Q: What does HSE06+SOC give for hole transport in Ba4YSbO8 (Cmmm, No. 65) (remark: The holes are so heavy that they may hop rather than move in bands, which the calculation assumes)?
A: The Seebeck coefficient at 300 K and a carrier concentration of 1e+18 cm⁻³ is 693 μV/K, the Seebeck coefficient at 300 K and a carrier concentration of 1e+19 cm⁻³ is 495 μV/K, the Seebeck coefficient at 300 K and a carrier concentration of 1e+20 cm⁻³ is 300 μV/K and the Seebeck coefficient at 300 K and a carrier concentration of 1e+21 cm⁻³ is 120 μV/K.

Q: What does r2SCAN+SOC give for hole transport in CuGaCOCl4 (P-1, No. 2) (remark: The holes are so heavy that they may hop rather than move in bands, which the calculation assumes)?
A: The peak thermoelectric power factor per relaxation time at 300 K is 3.3 ×10¹⁰ W/(m K² s), the peak thermoelectric power factor per relaxation time at 600 K is 3.2 ×10¹⁰ W/(m K² s) and the peak thermoelectric power factor per relaxation time at 900 K is 3.0 ×10¹⁰ W/(m K² s).